Simulation summary

Q: What does PBEsol + Kubo-Greenwood give for random substitution of iridium by ruthenium in iridium (Fm-3m, No. 225) (concentration of 12.0 per 100 host sites, no thermal vibrations, isotropic average) (remark: spin-orbit coupling, which is left out, would probably raise it)?
A: The electrical resistivity in the T → 0 limit is 1.6 μΩ-cm and the residual resistivity per unit defect concentration is 0.13 μΩ cm per % of sites.